First-principles data

RPBE predicts that the (111) half-Heusler NiZnSb surface has a H adsorption energy (RPBE) of -0.17 eV, a *CH3 adsorption energy ΔE from RPBE of 0.68 eV and a H adsorption energy minus CH3 adsorption energy (RPBE) of -0.85 eV.
r²SCANh gives triclinic Zn12Ge5O20(CO4) (P1, triclinic) a calculated Eg of 3.6 eV.
r²SCAN predicts that orthorhombic U2NiC3 (Pnma, orthorhombic) has a bulk modulus of 172 GPa.
r²SCAN predicts that PtB (R-3m) has an elastic shear modulus of 66 GPa and a Young's modulus (Y) of 180 GPa.